First-principles data

Compound & Case & Functional & Remark & Ga 2p binding energy relative to the average for gallium in the defect-free film [eV] \\
\hline
InGaZnO$_4$ (amorphous, low density, 5.24 g/cm³) & Ga atom (neighbours O at 1.78, 1.84, 1.87 and 1.90 Å; nearest metal In at 2.98 Å; 2.31 Å from the defect) at interstitial H (charge +1; as a hydroxyl; nearest metals Ga at 2.3 Å, Zn at 2.6 Å, Zn at 2.8 Å, Ga at 3.3 Å and In at 3.5 Å) & LAK ΔSCF on r²SCAN geometries & not checked against measurements; a learned potential made the glass; without the cell's charged background, about 0.2 eV higher per unit of positive charge & 0.47 \\
amorphous Ga2O3 & Ga atom (neighbours O at 1.80, 1.87, 1.89 and 1.90 Å; nearest metal Ga at 2.94 Å; 2.37 Å from the defect) at interstitial H (charge +1; as a hydroxyl; nearest metals Ga at 2.4 Å, Ga at 2.6 Å, Ga at 2.6 Å, Ga at 3.1 Å and Ga at 3.4 Å) & HSE06 ΔSCF on r²SCAN geometries & not checked against measurements; a learned potential made the glass; includes a lasting rearrangement of the glass; without the cell's charged background, about 0.2 eV higher per unit of positive charge & 0.44 \\